* ordered Si0.5Ge0.125Sn0.375 (Cmm2): vdW-DF-C09 computed band gap 0.00 eV
* GeScGaSe4 (I-4m2), on the lattice of GeScSbSe4: DFT (PBE) computed band gap 0.00 eV
* TlGeI3 (R3m), +1.6% uniaxial deformation along [0001]: DFT (LDA) computed band gap 1.05 eV
* Ni4CoRu3 (P2/m), [001]–[010] shear strain: +2.25%: DFT (PBEsol) computed band gap 0.00 eV
* rubidium fluosilicate (Fm-3m), -1% uniaxial deformation along [111]: vdW-DF computed band gap 7.17 eV
* Bi7Sb (R3m), +2% uniaxial strain along [0001]: DFT (r2SCAN) computed band gap 0.00 eV
* GeSi11 (C2), [100]–[010] shear strain: +1.5%: HSE06@PBE computed band gap 1.06 eV
* In2O2BrI (P4mm), in the Bi2O2BrI lattice: B3LYP computed band gap 1.01 eV
* ordered Mg0.5Zn0.5O (Pmn21), -3% uniaxial deformation along [010]: DFT (PBEsol) computed band gap 1.77 eV; vs expt.: Mg0.5Zn0.5O (alloy): band gap = 4.5 eV (film, metastable solid solution)
* rhodium germanide (Pnma), [001]–[010] shear strain: +2.4%: DFT (PBE) computed band gap 0.00 eV; vs expt.: unstrained RhGe (B31 (MnP type), Pnma): band gap = 0 eV (a metal, no gap)
* NiPtCo2Si4 (Pm), biaxially strained by -0.5% in the (001) plane: WC computed band gap 0.00 eV
* V2Hf3Se8Te2 (P3m1), -0.75% uniaxial deformation along [1-100]: DFT (LDA) computed band gap 0.00 eV
* Sn2Mg2SiO8 (C2/m): DFT (PBE) computed band gap 2.28 eV
* AgAl (Pm-3m): DFT (PBEsol) computed band gap 0.00 eV
* anhydrite (CaSO4) (Cmcm): DFT (PBEsol) computed band gap 6.06 eV
* zirconium diselenide, two-dimensional (2D) nanosheet: hybrid DFT (HSE06) computed band gap 1.04 eV
* magnesium phosphide (P-3m1): GW (G0W0@LDA) computed band gap 1.95 eV; vs expt.: Mg3P2 (Ia-3): band gap = 1.6 eV (approximate value)
* antiperovskite Na3OI, biaxially strained by -1.2% in the (001) plane: GW (G0W0@PBE) computed band gap 3.28 eV
* bismuth selenochloride (Pnma), external pressure of 3 GPa: BLYP (remark: doubtful: the cell's symmetry or starting geometry may have kept it from a lower structure) computed band gap 1.66 eV
* SnCaF4 (P4/nmm), in the CaPbF4 lattice: DFT (LDA) computed band gap 3.43 eV
* KLaSi4 (Pmmm): DFT (LDA) computed band gap 0.00 eV
* α-copper indium diselenide: HSEsol computed band gap 0.54 eV; vs expt.: band gap = 1.04 eV (298 K)
* KAgO (I4/mmm): HSE06@PBE computed band gap 2.89 eV
* ScSi2TaO8 (I-4m2), +2% uniaxial deformation along [001]: DFT (r2SCAN) computed band gap 3.95 eV